Simulation summary

alpha-Li2O, (110) surface, 4.9 Å thick film | PBEsol (remark: doubtful: it includes the strain energy of another functional's geometry) | surface energy γ 1.0 J/m^2